compound; case; functional; remark; result
aqueous cleavage of the Si-C bond of Si(OH)F2-CH2SiH3 (a cluster model of SiC or SiCO) by OH⁻ with N(CH3)4⁺; associative reaction path, 1 M etchant as a preformed complex, 3 added explicit waters; r2SCAN-D4/SMD//B3LYP-D4; this method missed its lab check; "Gibbs free energy barrier at 25 °C (largest rise from the reactants or any preceding minimum) 118.4 kJ mol⁻¹; log10 of the Eyring rate constant per bond (s⁻¹) at 25 °C and 1 M preassociated etchant -7.9"
cleavage of the Si–Si bond in the Si cluster model Si(SiH3)F2-SiH3 by aqueous F⁻; microsolvated by 6 extra waters, 1 mol/L etchant, associative route, not the most favorable path found; PBE0-D3(BJ)/SMD//B3LYP-D4; this method missed its lab check; Gibbs free energy barrier at 25 °C (largest rise from the reactants or any preceding minimum) 63.7 kJ mol⁻¹
GeH(GeH3)2-GeH3 + HF + H3O⁺ in water, Ge-Ge bond cleavage (cluster model of germanium); 3 further explicit H2O molecules, [etchant] 1 M, preassociated, dissociative path; ωB97M-V/C-PCM//B3LYP-D4; "this method missed its lab check; ωB97M-V's barriers for Ge and SiGe are far above those from measured etch rates"; "Gibbs free energy barrier at 25 °C (largest rise from the reactants or any preceding minimum) 201.5 kJ mol⁻¹; log10 of the Eyring rate constant per bond (s⁻¹) at 25 °C and 1 M preassociated etchant -22.5"
reaction of Si(OSiH3)F2–OSiH3 (model compound for SiO2) with H3PO4 and the H3O⁺ ion that cleaves the Si–O linkage in water; associative reaction path, 1 M etchant as a preformed complex, 3 added explicit waters; PBE0-D3(BJ)/SMD//B3LYP-D4; this method missed its lab check; "Gibbs free energy barrier at 25 °C (largest rise from the reactants or any preceding minimum) 71.8 kJ mol⁻¹; log10 of the Eyring rate constant per bond (s⁻¹) at 25 °C and 1 M preassociated etchant 0.2"
attack of aqueous F⁻, accompanied by NH4⁺, on SiGe (modeled by the GeH(OH)2-SiH3 cluster) with rupture of the Ge–Si bond; associative reaction path, 1 M etchant as a preformed complex, 3 added explicit waters; ωB97M-V/C-PCM//B3LYP-D4; "this method missed its lab check; ωB97M-V's barriers for Ge and SiGe are far above those from measured etch rates"; "Gibbs free energy barrier at 25 °C (largest rise from the reactants or any preceding minimum) 131.1 kJ mol⁻¹; log10 of the Eyring rate constant per bond (s⁻¹) at 25 °C and 1 M preassociated etchant -10.2"
aqueous Hf–N bond scission via acid hydrolysis with H3O⁺ in a Hf(OH)3-NHHf(OH)3 cluster representing the oxidized surface of hafnium nitride; 1 M etchant, +3 explicit H2O, hydrolytic cleavage; ωB97M-V/SMD//B3LYP-D4; "this method missed its lab check; the vibrations don't confirm a saddle; the metal has fewer neighbors than in many solids, so may react far more easily than its film; the metal may hold too few waters; ωB97M-V's barriers on metals are below measured ones; forms with a further bridge, which can be much lower, were left out"; "Gibbs free energy barrier at 25 °C (largest rise from the reactants or any preceding minimum) 54.9 kJ mol⁻¹; log10(k_Eyring/s⁻¹) per bond at 25 °C with 1 mol/L etchant 3.2"
the aqueous cleavage of the Si-Ge bond of Si(SiH3)2(OH)-GeH3 (a cluster model of SiGe) by HF2⁻; 3 further explicit waters, etchant at 1 mol/L, associative path; PBE0-D3(BJ)/SMD//B3LYP-D4; "this method missed its lab check; ωB97M-V's barriers for Ge and SiGe are far above those from measured etch rates"; "Gibbs free energy barrier at 25 °C (largest rise from the reactants or any preceding minimum) 54.9 kJ mol⁻¹; log10(k_Eyring/s⁻¹) per bond at 25 °C with 1 mol/L etchant 3.2"
the aqueous cleavage of the Ge-Si bond of GeH2(OH)-SiH3 (a cluster model of SiGe) by acid hydrolysis with H3O⁺; 3 further explicit waters, etchant at 1 mol/L, direct path with no adduct; ωB97M-V/SMD//B3LYP-D4; "this method missed its lab check; probably too high, as the hydronium must stay beside the bond; ωB97M-V's barriers for Ge and SiGe are far above those from measured etch rates"; "Gibbs free energy barrier at 25 °C (largest rise from the reactants or any preceding minimum) 200.6 kJ mol⁻¹; log10(k_Eyring/s⁻¹) per bond at 25 °C with 1 mol/L etchant -22.4; Eyring log(k_2/M⁻¹ s⁻¹) per bond at 25 °C and infinite dilution -22.4"
cleavage of the Al–As bond by HF in water for the AlCl2(H2O)-AsH2 cluster model of AlAs; direct mechanism with no adduct intermediate, 3 additional explicit waters, etchant concentration 1 mol/L; PBE0-D3(BJ)/SMD//B3LYP-D4; "this method missed its lab check; the metal has fewer neighbors than in many solids, so may react far more easily than its film; the metal may hold too few waters; ωB97M-V's barriers on metals are below measured ones"; "Gibbs free energy barrier at 25 °C (largest rise from the reactants or any preceding minimum) 58.8 kJ mol⁻¹; log10(k_Eyring/s⁻¹) per bond at 25 °C with 1 mol/L etchant 2.5"
cleavage of the Si–N bond in the cluster model Si(OSiH3)3–NHSiH3 of silicon oxynitride by HF with HCl in water; associative reaction path, 1 M etchant as a preformed complex, 3 added explicit waters; ωB97M-V/SMD//B3LYP-D4; "this method missed its lab check; ωB97M-V's Si-N barriers are far below those from measured etch rates"; "Gibbs free energy barrier at 25 °C (largest rise from the reactants or any preceding minimum) 33.9 kJ mol⁻¹; log10 of the Eyring rate constant per bond (s⁻¹) at 25 °C and 1 M preassociated etchant 6.8"
solution-phase oxidation by HO2⁻ of the Si–Si linkage in SiHF2–SiH3 (a cluster mimicking silicon, with water as solvent); 3 further explicit waters, etchant at 1 mol/L, a second alternative to the lowest path found, multistep oxidation; r2SCAN-D4/SMD//B3LYP-D4; "this method missed its lab check; rough, as a constrained structure stands in for a saddle"; Gibbs free energy barrier at 25 °C (largest rise from the reactants or any preceding minimum) 18.5 kJ mol⁻¹
reaction of SiH2(GeH3)–GeH3 (model compound for SiGe) with HF and the H3O⁺ ion that cleaves the Si–Ge linkage in water; associative reaction path, 1 M etchant as a preformed complex, 3 added explicit waters; ωB97M-V/C-PCM//B3LYP-D4; "this method missed its lab check; ωB97M-V's barriers for Ge and SiGe are far above those from measured etch rates"; "Gibbs free energy barrier at 25 °C (largest rise from the reactants or any preceding minimum) 161.9 kJ mol⁻¹; log10 of the Eyring rate constant per bond (s⁻¹) at 25 °C and 1 M preassociated etchant -15.6"
oxidation of the Ge–Si bond in the SiGe cluster model Ge(SiH3)(OH)2-SiH3 by H2O2 in aqueous solution; 1 M etchant, 6 extra explicit solvent waters, competing path to the lowest found, oxidation in multiple steps; PBE0-D3(BJ)/SMD//B3LYP-D4; "this method missed its lab check; rough, as a constrained structure stands in for a saddle; ωB97M-V's barriers for Ge and SiGe are far above those from measured etch rates"; Gibbs free energy barrier at 25 °C (largest rise from the reactants or any preceding minimum) 74.1 kJ mol⁻¹
wet-etch step in which aqueous HF2⁻ and NH4⁺ together break the Si-Ge bond of the SiGe model Si(GeH3)3-GeH3; associative route in 1 M pre-associated etchant with 3 extra explicit solvent waters, an alternative to the lowest-lying route located; PBE0-D3(BJ)/SMD//B3LYP-D4; "this method missed its lab check; ωB97M-V's barriers for Ge and SiGe are far above those from measured etch rates"; Gibbs free energy barrier at 25 °C (largest rise from the reactants or any preceding minimum) 122.3 kJ mol⁻¹
aqueous-phase Si-N cleavage by HF + HCl in Si(NH2)(OH)2-NH2 (SiN cluster model); associative route in 1 M pre-associated etchant with 3 extra explicit solvent waters, an alternative to the lowest-lying route located; LC-ωPBE-D3(BJ)/SMD//B3LYP-D4; "this method missed its lab check; ωB97M-V's Si-N barriers are far below those from measured etch rates"; Gibbs free energy barrier at 25 °C (largest rise from the reactants or any preceding minimum) 50.1 kJ mol⁻¹
the aqueous cleavage of the Si-Si bond of SiF3-SiH2PH2 (a cluster model of phosphorus-doped silicon) by OH⁻; 3 further explicit waters, etchant at 1 mol/L, an alternative to the lowest path found, associative path; ωB97M-V/C-PCM//B3LYP-D4; "this method missed its lab check; rough, as a constrained structure stands in for a saddle"; Gibbs free energy barrier at 25 °C (largest rise from the reactants or any preceding minimum) 63.6 kJ mol⁻¹
aqueous cleavage of the Si-B bond of SiF3-BH3⁻ (a cluster model of boron-doped silicon) by F⁻; associative attack at 1 molar etchant, with 3 more water molecules included explicitly; LC-ωPBE-D3(BJ)/SMD//B3LYP-D4; "this method missed its lab check; continuum solvation is poor at so high a charge"; "Gibbs free energy barrier at 25 °C (largest rise from the reactants or any preceding minimum) 136.7 kJ mol⁻¹; log10(k_Eyring/s⁻¹) per bond at 25 °C with 1 mol/L etchant -11.2"
Ge–O scission reaction between H3PO4 and a water-solvated germanium silicate cluster (GeF3-OSi(OH)3); associative attack at 1 molar etchant, with 3 more water molecules included explicitly; r2SCAN-D4/SMD//B3LYP-D4; this method missed its lab check; "Gibbs free energy barrier at 25 °C (largest rise from the reactants or any preceding minimum) 54.5 kJ mol⁻¹; log10(k_Eyring/s⁻¹) per bond at 25 °C with 1 mol/L etchant 3.2"
wet-etch step in which the Ge-O bond of the SiGe oxide model Ge(OH)3-OSiH3 is acid-hydrolyzed with aqueous H3O⁺; associative attack at 1 molar etchant, with 2 more water molecules included explicitly; ωB97M-V/SMD//B3LYP-D4; "this method missed its lab check; probably too high, as the hydronium must stay beside the bond"; "Gibbs free energy barrier at 25 °C (largest rise from the reactants or any preceding minimum) 55.5 kJ mol⁻¹; log10(k_Eyring/s⁻¹) per bond at 25 °C with 1 mol/L etchant 3.1; Eyring log(k_2/M⁻¹ s⁻¹) per bond at 25 °C and infinite dilution 3.1"
the aqueous cleavage of the Ti-O bond of Ti(OH)3-OTi(OH)3 (a cluster model of TiO2) by water; 4 further explicit waters, in pure water, hydrolysis; LC-ωPBE-D3(BJ)/SMD//B3LYP-D4; "this method missed its lab check; the metal has fewer neighbors than in many solids, so may react far more easily than its film; the metal may hold too few waters; ωB97M-V's barriers on metals are below measured ones; forms with a further bridge, which can be much lower, were left out"; "Gibbs free energy barrier at 25 °C (largest rise from the reactants or any preceding minimum) 38.2 kJ mol⁻¹; log10 of the Eyring rate constant per bond (s⁻¹) in pure water at 25 °C 6.1"
H2O2 oxidation of the Si-H bond in Si(NH2)3-H, a cluster model of hydrogen-rich nitride or polysilazane, in water; 1 M etchant, 3 extra explicit solvent waters, competing path to the lowest found, oxidation in multiple steps; ωB97M-V/SMD//B3LYP-D4; "this method missed its lab check; the vibrations don't confirm a saddle; probably too high, as this functional overestimates saddles with a long O-O bond"; Gibbs free energy barrier at 25 °C (largest rise from the reactants or any preceding minimum) 99.5 kJ mol⁻¹
aqueous-phase Si-N cleavage by HF + H3PO4 in Si(OH)F2-NHSiH3 (SiN cluster model); associative reaction path, 1 M etchant as a preformed complex, 3 added explicit waters; r2SCAN-D4/SMD//B3LYP-D4; "this method missed its lab check; ωB97M-V's Si-N barriers are far below those from measured etch rates"; "Gibbs free energy barrier at 25 °C (largest rise from the reactants or any preceding minimum) 28.8 kJ mol⁻¹; log10 of the Eyring rate constant per bond (s⁻¹) at 25 °C and 1 M preassociated etchant 7.7"
the aqueous cleavage of the Si-H bond of SiH2(OH)-H by OH⁻; 3 further explicit waters, etchant at 1 mol/L, associative path; ωB97M-V/C-PCM//B3LYP-D4; this method missed its lab check; "Gibbs free energy barrier at 25 °C (largest rise from the reactants or any preceding minimum) 56.7 kJ mol⁻¹; log10(k_Eyring/s⁻¹) per bond at 25 °C with 1 mol/L etchant 2.9"
the aqueous oxidation of the Si-C bond of Si(OH)2F-CH3 (a cluster model of a low-k organosilicate) by HO2⁻; 3 further explicit waters, etchant at 1 mol/L, multistep oxidation; DLPNO-CCSD(T)/CBS//B3LYP-D4 plus ωB97M-V/SMD solvation; this method missed its lab check; "Gibbs free energy barrier at 25 °C (largest rise from the reactants or any preceding minimum) 104.3 kJ mol⁻¹; log10(k_Eyring/s⁻¹) per bond at 25 °C with 1 mol/L etchant -5.5"